DFT results

When B7 Ga1 N8 (Imm2, No. 44) is calculated with vdW-DF-cx (remark: doubtful: it includes the strain energy of another functional's geometry), the ΔHf is -1.07 eV per atom.

When Al1 In5 Zr4 (P4/mmm, No. 123) is calculated with OFR2 (remark: doubtful: it includes the strain energy of another functional's geometry), the ΔHf is -0.26 eV per atom.

We ran r2SCAN on Ge4 Hf3 Sb4 Sc1 (P-1, No. 2) and found that its ΔHf is -0.53 eV per atom.

When Li2 Mg1 S4 Si1 (I-42m, No. 121) is calculated with LDA (remark: doubtful: it includes the strain energy of another functional's geometry), the ΔHf is -1.26 eV per atom.

When Pt1 Ta2 (I4/mcm, No. 140) is calculated with r2SCAN, the ΔHf is -0.47 eV per atom.

We ran HSE06 on Hg1 Mn5 Se3 Te3 (P3m1, No. 156) (remark: doubtful: it includes the strain energy of another functional's geometry) and found that its ΔHf is -0.73 eV per atom.

We ran WC on Ba2 O1 Sb2 Sr2 (I4/mmm, No. 139) (remark: doubtful: it includes the strain energy of another functional's geometry) and found that its ΔHf is -1.64 eV per atom.

When Co2 Cu1 Ni2 Ru2 (Pm, No. 6) is calculated with HSE06 (remark: doubtful: it includes the strain energy of another functional's geometry), the ΔHf is 0.08 eV per atom.

We ran RPA@r2SCAN on N2 Te1 Ti2 (P-3m1, No. 164) and found that its ΔHf is -1.14 eV per atom.

When Al7 Co2 Ni3 Pt2 (P4/mmm, No. 123) is calculated with PBEsol, the ΔHf is -0.72 eV per atom.

When Hf2 Ni1 Pt1 Si2 (R3m, No. 160) is calculated with HSE06 (remark: doubtful: it includes the strain energy of another functional's geometry), the ΔHf is -1.02 eV per atom.

When C8H5ClP4 (P-1, No. 2) is calculated with r2SCAN+D4, the ΔHf is 0.17 eV per atom.